Computed values

Task: estimate the r2SCAN+rVV10 shifted to the HSE06 gap result for Nb4InTe8 (space group Imm2).
Answer: zero-frequency electronic refractive index 4.03, electronic dielectric constant 16.2, index of refraction at 589 nm 3.40, birefringence in the long-wavelength limit 0.244, birefringence at a wavelength of 589 nm 0.073 and direct absorption edge (α = 1 μm⁻¹) 0.66 eV

Q: What does r2SCAN+rVV10 shifted to the HSE06 gap give for KBrCl6 (space group C2/m)?
A: The zero-frequency electronic refractive index is 1.98, the electronic dielectric constant is 3.91, the index of refraction at 589 nm is 2.12, the birefringence in the long-wavelength limit is 0.376, the birefringence at a wavelength of 589 nm is 0.481 and the Abbe number Vd is 8.1.

Task: estimate the r2SCAN shifted to the HSE06 gap result for RbSF5 (space group Pnma).
Answer: zero-frequency electronic refractive index 1.49, electronic dielectric constant 2.23, index of refraction at 589 nm 1.51, birefringence in the long-wavelength limit 0.112, birefringence at a wavelength of 589 nm 0.119 and Abbe number Vd 59

Task: estimate the r2SCAN+rVV10 shifted to the HSE06 gap result for C3H3BrN2 (space group P2_1/c).
Answer: zero-frequency electronic refractive index 1.75, electronic dielectric constant 3.05, index of refraction at 589 nm 1.78, birefringence in the long-wavelength limit 0.251, birefringence at a wavelength of 589 nm 0.269 and Abbe number Vd 35

Task: estimate the r2SCAN+rVV10 shifted to the HSE06 gap result for InBa3Sb3 (space group Pnma).
Answer: zero-frequency electronic refractive index 3.27, electronic dielectric constant 10.7, index of refraction at 589 nm 3.90, birefringence in the long-wavelength limit 0.157, birefringence at a wavelength of 589 nm 0.207 and direct absorption edge (α = 1 μm⁻¹) 0.99 eV

Q: What does r2SCAN shifted to the HSE06 gap with spin–orbit coupling give for RbKUS4 (space group Cmcm)?
A: The zero-frequency electronic refractive index is 2.62, the electronic dielectric constant is 6.87, the index of refraction at 589 nm is 2.66, the birefringence in the long-wavelength limit is 0.306, the birefringence at a wavelength of 589 nm is 0.260 and the direct absorption edge (α = 1 μm⁻¹) is 1.18 eV.

Task: estimate the r2SCAN shifted to the HSE06 gap with spin–orbit coupling result for Y2LiNaTe4 (space group P2/m).
Answer: zero-frequency electronic refractive index 2.67, electronic dielectric constant 7.12, index of refraction at 589 nm 3.05, birefringence in the long-wavelength limit 0.150, birefringence at a wavelength of 589 nm 0.307 and direct absorption edge (α = 1 μm⁻¹) 2.49 eV

Task: estimate the r2SCAN+rVV10 shifted to the HSE06 gap result for YCuSnTe3 (space group Cmcm).
Answer: zero-frequency electronic refractive index 3.68, electronic dielectric constant 13.5, index of refraction at 589 nm 5.12, birefringence in the long-wavelength limit 0.303, birefringence at a wavelength of 589 nm 0.753 and direct absorption edge (α = 1 μm⁻¹) 1.63 eV

Task: estimate the r2SCAN+rVV10 shifted to the HSE06 gap result for Cs2O2 (caesium peroxide) (space group Immm).
Answer: zero-frequency electronic refractive index 1.75, electronic dielectric constant 3.05, index of refraction at 589 nm 1.78, birefringence in the long-wavelength limit 0.079, birefringence at a wavelength of 589 nm 0.083 and Abbe number Vd 27

Task: estimate the r2SCAN shifted to the HSE06 gap result for Ca8Zn4Ge5Si3O28 (space group P1).
Answer: zero-frequency electronic refractive index 1.72, electronic dielectric constant 2.97, index of refraction at 589 nm 1.74, birefringence in the long-wavelength limit 0.018, birefringence at a wavelength of 589 nm 0.018 and Abbe number Vd 53

Task: estimate the r2SCAN+rVV10 shifted to the HSE06 gap result for Dy2NdCs3Te6 (space group C2/m).
Answer: zero-frequency electronic refractive index 2.48, electronic dielectric constant 6.13, index of refraction at 589 nm 2.78, birefringence in the long-wavelength limit 0.120, birefringence at a wavelength of 589 nm 0.229 and direct absorption edge (α = 1 μm⁻¹) 2.72 eV

Task: estimate the r2SCAN+rVV10 shifted to the HSE06 gap result for Li2CaSnBr6 (space group R3).
Answer: zero-frequency electronic refractive index 2.00, electronic dielectric constant 3.99, index of refraction at 589 nm 2.08, birefringence in the long-wavelength limit 0.028, birefringence at a wavelength of 589 nm 0.031 and Abbe number Vd 17

Q: What does r2SCAN+rVV10 shifted to the HSE06 gap give for C26H16N6 (space group P-1)?
A: The zero-frequency electronic refractive index is 1.82, the electronic dielectric constant is 3.33, the index of refraction at 589 nm is 1.90, the birefringence in the long-wavelength limit is 0.506, the birefringence at a wavelength of 589 nm is 0.562 and the Abbe number Vd is 11.

Q: What does r2SCAN shifted to the HSE06 gap with spin–orbit coupling give for K2RbIF8 (space group I-4m2)?
A: The zero-frequency electronic refractive index is 1.61, the electronic dielectric constant is 2.61, the index of refraction at 589 nm is 1.65, the birefringence in the long-wavelength limit is 0.002, the birefringence at a wavelength of 589 nm is 0.002 and the Abbe number Vd is 26.

Q: What does r2SCAN shifted to the HSE06 gap give for Sr2HgIrO6 (space group R-3)?
A: The zero-frequency electronic refractive index is 2.61, the electronic dielectric constant is 6.79, the index of refraction at 589 nm is 3.49, the birefringence in the long-wavelength limit is 0.070, the birefringence at a wavelength of 589 nm is 0.500 and the direct absorption edge (α = 1 μm⁻¹) is 1.94 eV.

Q: What does r2SCAN+U shifted to the HSE06 gap give for V3Tl2CsF12 (space group R-3m)?
A: The zero-frequency electronic refractive index is 1.60, the electronic dielectric constant is 2.55, the index of refraction at 589 nm is 1.62, the birefringence in the long-wavelength limit is 0.045, the birefringence at a wavelength of 589 nm is 0.044 and the Abbe number Vd is 41.